Calculated properties

zinc silicate (Zn2SiO4) (I-42d), Br atom occupying an O lattice site, 1 out of 16; r²SCAN+D4; calculated widest gap near the Fermi level 2.985 eV; calculated gap between filled and empty levels 0.000 eV; vs measured: undoped Zn2SiO4 (willemite, R-3): band gap = 5.4 eV